Calculated properties

baddeleyite-type TaON by HSE06 hybrid DFT => least vertical distance from the electrons' band to the next, near its edge, in HSE06, up to 5 eV 0.48 eV
Mg$_{2}$AsN$_{3}$ (Cmc2$_{1}$, #36) by HSE06 hybrid DFT => least vertical distance from the electrons' band to the next, near its edge, in HSE06, up to 5 eV 1.70 eV
Sr$_{3}$Sc$_{4}$O$_{9}$ (R3, #146) by HSE06 hybrid DFT => least vertical distance from the electrons' band to the next, near its edge, in HSE06, up to 5 eV 0.67 eV
PrZrO$_{2}$N (P2$_{1}$/c, #14) by HSE06 hybrid DFT (remark: without spin-orbit coupling) => least vertical distance from the electrons' band to the next, near its edge, in HSE06, up to 5 eV 0.11 eV